According to hybrid DFT (HSE06), CaIrAl4Si2 in P4/mmm has a near-Fermi-level density of states (DOS, window half-width ≈ 0.4 eV) of 0.168 states/eV per atom.